Computed values

MgNb2Ni3 (P4/mmm), +0.8% biaxial strain in the (001) plane by HSE (remark: without LO-TO splitting) → top zone-centre optical mode 281 cm⁻¹
SnPtTe4 (P2/m, No. 10) by PET-OMAD-S (machine-learned potential) (remark: without LO-TO splitting) → top zone-centre optical mode 177 cm⁻¹
Bi2Sn2O7 (C2/m, No. 12), under an applied pressure of 12 GPa by r²SCAN+D3(BJ) → average volume per atom 12 A^3/atom
LaRh2Zn3 (P6/mmm), +2% uniaxial strain along [1-100], other dimensions held by GGA-PBEsol (remark: without LO-TO splitting) → top zone-centre optical mode 239 cm⁻¹
BiIn2SbTe6 (Pm, No. 6), under biaxial strain of -1.5% in the (001) plane by r²SCAN+D3(BJ) → cell length a 7.324 angstrom, unit-cell parameter b 4.236 angstrom, c-axis lattice parameter 10.67 angstrom, density 6.837 g/cc, mean NN distance 2.951 angstrom, smallest first-neighbour distance of indium 2.859 angstrom
Ca2AsH (P-3m1) by PET-MAD-S 1.6 (machine-learned potential) → lowest Γ-point phonon frequency excluding acoustic modes (imaginary reported as negative) -419.2 cm⁻¹
Y3SbBi2 (P-3m1, No. 164) by OFR2 → density of electronic states g(E) within roughly 0.2 eV on either side of the Fermi level 0.132 states/eV per atom
TiCu3 (I4/mmm, No. 139), fixed TiAl3 cell by GGA-PBEsol → density of electronic states g(E) within roughly 0.2 eV on either side of the Fermi level 0.980 states/eV per atom, average Fermi velocity 2.420 10⁵ m/s, spin polarisation near the Fermi level 20.86 %, maximum local spin moment 0.404 μB
Y2VSbO8 (I-4m2, No. 119) by r²SCAN (remark: doubtful) → lattice thermal conductivity perpendicular to the c axis at 300 K 3.804 W/(m·K), Tr(κL)/3 at 300 K with zero isotopic mass variance 4.003 W/(m·K)
SOCl2 (P21/m) by rVV10 → calculated band gap 2.9 eV
PdNiCu4 (P4/mmm, No. 123) by HSE → density of electronic states g(E) within roughly 0.2 eV on either side of the Fermi level 0.298 states/eV per atom
GeSi3C4 (P-4m2, No. 115) by PET-OMat-S (machine-learned potential) → average volume per atom 11 A^3/atom
Cu2AsTe (P-6m2, No. 187), fixed Pd2AsTe cell by AM05 → density of electronic states g(E) within roughly 0.2 eV on either side of the Fermi level 0.555 states/eV per atom, average Fermi velocity 6.862 10⁵ m/s
Mn2OsSn (F-43m, No. 216), fixed Mn2FeSn cell by PET-OMat-S (machine-learned potential) (remark: without LO-TO splitting) → top zone-centre optical mode 264 cm⁻¹
Co2HfSi2 (I4/mmm, No. 139), under biaxial strain of -1% in the (110) plane by HISS → average volume per atom 13 A^3/atom
TiFeIrIn (F-43m, No. 216) by r²SCAN → cell length a 6.179 angstrom, density 11.56 g/cc, mean NN distance 2.676 angstrom
Lu4Al3N7 (R3m, No. 160) by GGA-PBEsol (remark: without LO-TO splitting) → top zone-centre optical mode 686 cm⁻¹
WHf2O6 (C2) by HSE → calculated band gap 1.9 eV
ZnSc2In (Cmcm) by HSE → average volume per atom 21 A^3/atom
RbNaMg2P2 (P4mm, No. 99), fixed KNaMg2P2 cell by CAM-B3LYP → calculated direct band gap 4.955 eV
HfZr2TiO8 (Pm, No. 6), under biaxial strain of +3% in the (001) plane by MACE-MPA-0+D3(BJ) (machine-learned potential) → strain energy per atom 9.649 meV/atom, avg. in-plane stress (+ = tension) 2.498 GPa
Ta2PtPd (Cmmm, No. 65) by BLYP (remark: without LO-TO splitting) → top zone-centre optical mode 180 cm⁻¹
Rb2ThAu2Se4 (C2/m, No. 12) by GGA-PBEsol → calculated direct band gap 0.543 eV
RbKAu2S2 (Amm2, No. 38) by GGA-PBEsol → ε∞ (isotropic average) 4.710, static refractive index n(0) averaged over directions 2.170
WRu3C4 (R3m) by GGA-PBEsol → average volume per atom 11 A^3/atom
LaTeO3F (P-1, No. 2), -0.5% [100] uniaxial strain by PET-OMat-S (machine-learned potential) → strain energy per atom 0.170 meV/atom, σ (uniaxial, tension positive) -0.490 GPa
CaHgC4N4S4 (I-4) by HSE → calculated band gap 3.4 eV
CaLiAl (P-62m, No. 189) by GGA-PBEsol → ΔHf 0.0 eV per atom
Cs2TiCl4Br2 (C2/m) by LDA (remark: doubtful) → direction-averaged hole mass mh (harmonic mean) 2.619 m_0
Sr4BiAs (Cmcm, No. 63) by OFR2 → average volume per atom 35 A^3/atom
Ti2Ni (I4/mmm, No. 139), fixed Ti2Au cell by MS-B86bl → density of electronic states g(E) within roughly 0.2 eV on either side of the Fermi level 0.990 states/eV per atom, average Fermi velocity 2.970 10⁵ m/s
Zr2WGe2Si4 (C222, No. 21) by GGA-PBEsol → ΔHf -0.5 eV per atom